DFT results

1. La2Sc4Sn3O2 (I4/mmm): r2SCAN magnitude of C_Q(Sc) 10.9 MHz, highest NQR transition frequency for Sc 2.31 MHz, electric field gradient V_zz at O -1.21 ×10²¹ V/m², EFG asymmetry parameter η at the O site 0.00, magnitude of C_Q(O) 0.749 MHz, highest NQR transition frequency for O 0.225 MHz
2. SmNiAs (P-6m2): r2SCAN magnitude of C_Q(As) 22.9 MHz, highest NQR transition frequency for As 11.4 MHz
3. Ca2Sb2O7 (Fd-3m): r2SCAN magnitude of C_Q(Sb) 13.0 MHz, highest NQR transition frequency for Sb 3.90 MHz
4. LaTcO4Cl (C2/m): r2SCAN magnitude of C_Q(Tc) 42.9 MHz, highest NQR transition frequency for Tc 7.03 MHz, electric field gradient V_zz at Cl 2.44 ×10²¹ V/m², EFG asymmetry parameter η at the Cl site 0.11, magnitude of C_Q(Cl) 4.82 MHz, highest NQR transition frequency for Cl 2.41 MHz
5. Rb2CuCl4 (Cmce): r2SCAN+U+rVV10 magnitude of C_Q(Cu) 70.4 MHz, highest NQR transition frequency for Cu 35.2 MHz
6. LaCoGe2 (Cmmm): r2SCAN magnitude of C_Q(Co) 46.6 MHz, highest NQR transition frequency for Co 9.89 MHz
7. Zr3ON (R-3): r2SCAN magnitude of C_Q(O) 0.986 MHz, highest NQR transition frequency for O 0.296 MHz, electric field gradient V_zz at N -0.85 ×10²¹ V/m², EFG asymmetry parameter η at the N site 0.00, magnitude of C_Q(N) 0.422 MHz, highest NQR transition frequency for N 0.317 MHz
8. CrCoAs2 (Pmn2_1): r2SCAN magnitude of C_Q(Co) 19.3 MHz, highest NQR transition frequency for Co 3.85 MHz
9. Ca2ZrRuO6 (P2_1/c): r2SCAN magnitude of C_Q(Zr) 8.32 MHz, highest NQR transition frequency for Zr 2.24 MHz, electric field gradient V_zz at Ru 16.8 ×10²¹ V/m², EFG asymmetry parameter η at the Ru site 0.36, magnitude of C_Q(Ru) 187 MHz, highest NQR transition frequency for Ru 54.7 MHz
10. ZrCo2Ga3 (P6/mmm): r2SCAN magnitude of C_Q(Co) 22.8 MHz, highest NQR transition frequency for Co 4.86 MHz, electric field gradient V_zz at Ga -9.56 ×10²¹ V/m², EFG asymmetry parameter η at the Ga site 0.53, magnitude of C_Q(Ga) 39.5 MHz, highest NQR transition frequency for Ga 20.7 MHz
11. Rb2C3O3N3H (Cmcm): r2SCAN magnitude of C_Q(H) 0.211 MHz, highest NQR transition frequency for H 0.167 MHz
12. MgVPt6 (P4/mmm): r2SCAN magnitude of C_Q(V) 2.54 MHz, highest NQR transition frequency for V 0.544 MHz
13. LiRa2AlS4 (P2_1/m): r2SCAN+rVV10 magnitude of C_Q(Al) 1.17 MHz, highest NQR transition frequency for Al 0.317 MHz
14. C12H12CoN8O2 (P2_1/c): r2SCAN+rVV10 magnitude of C_Q(O) 10.2 MHz, highest NQR transition frequency for O 2.72 MHz
15. KCa3RhO6 (R-3c): r2SCAN magnitude of C_Q(O) 5.44 MHz, highest NQR transition frequency for O 1.56 MHz
16. SrCuGa (P-62m): r2SCAN magnitude of C_Q(Ga) 10.2 MHz, highest NQR transition frequency for Ga 5.17 MHz
17. KLiCN2 (P2/c): r2SCAN magnitude of C_Q(N) 0.835 MHz, highest NQR transition frequency for N 0.654 MHz
18. Ca2LaNi4Ga2 (C2/m): r2SCAN magnitude of C_Q(La) 68.6 MHz, highest NQR transition frequency for La 14.6 MHz, electric field gradient V_zz at Ga 10.1 ×10²¹ V/m², EFG asymmetry parameter η at the Ga site 0.26, magnitude of C_Q(Ga) 41.6 MHz, highest NQR transition frequency for Ga 21.0 MHz
19. CaMg2Ag (Cmcm): r2SCAN magnitude of C_Q(Mg) 3.61 MHz, highest NQR transition frequency for Mg 1.02 MHz, electric field gradient V_zz at Ag 5.76 ×10²¹ V/m², EFG asymmetry parameter η at the Ag site 0.60
20. RbLiUS3 (Cmcm): r2SCAN+rVV10 magnitude of C_Q(Li) 0.053 MHz, highest NQR transition frequency for Li 0.030 MHz
21. Tc(HF2)F4 (P-1): r2SCAN+rVV10 magnitude of C_Q(H) 0.068 MHz, highest NQR transition frequency for H 0.055 MHz
22. SrZr2F10 (C2/c): r2SCAN magnitude of C_Q(Zr) 20.0 MHz, highest NQR transition frequency for Zr 5.87 MHz
23. BaInGa2Sn (Imm2): r2SCAN magnitude of C_Q(In) 121 MHz, highest NQR transition frequency for In 19.5 MHz, electric field gradient V_zz at Sn 1.96 ×10²¹ V/m², EFG asymmetry parameter η at the Sn site 0.87
24. CaMg2CuAu4 (R-3m): r2SCAN magnitude of C_Q(Mg) 7.03 MHz, highest NQR transition frequency for Mg 2.11 MHz, electric field gradient V_zz at Cu -0.28 ×10²¹ V/m², EFG asymmetry parameter η at the Cu site 0.00, magnitude of C_Q(Cu) 1.46 MHz, highest NQR transition frequency for Cu 0.732 MHz
25. K2NaInCl6 (P2_1/c): r2SCAN+rVV10 magnitude of C_Q(Na) 0.347 MHz, highest NQR transition frequency for Na 0.193 MHz, electric field gradient V_zz at In 0.88 ×10²¹ V/m², EFG asymmetry parameter η at the In site 0.76, magnitude of C_Q(In) 16.3 MHz, highest NQR transition frequency for In 2.59 MHz
26. Sc8PTe3S3 (R-3m): r2SCAN magnitude of C_Q(S) 1.32 MHz, highest NQR transition frequency for S 0.699 MHz
27. W4MoCr (P4/mmm): r2SCAN magnitude of C_Q(Cr) 3.89 MHz, highest NQR transition frequency for Cr 1.95 MHz
28. Ba3ZnSb2O9 (P6_3/mmc): r2SCAN magnitude of C_Q(Sb) 23.1 MHz, highest NQR transition frequency for Sb 6.92 MHz
29. Cs4RbNaBi2 (P-6m2): r2SCAN+rVV10 magnitude of C_Q(Na) 3.28 MHz, highest NQR transition frequency for Na 1.64 MHz
30. chalcopyrite CuInSe2: r2SCAN magnitude of C_Q(In) 6.24 MHz, highest NQR transition frequency for In 1.04 MHz, electric field gradient V_zz at Se -15.2 ×10²¹ V/m², EFG asymmetry parameter η at the Se site 0.53
31. Na2CaPuCl8 (P2/m): r2SCAN+U magnitude of C_Q(Ca) 4.51 MHz, highest NQR transition frequency for Ca 0.950 MHz
32. K2PdH2F8 (P2_1/c): r2SCAN magnitude of C_Q(H) 0.220 MHz, highest NQR transition frequency for H 0.166 MHz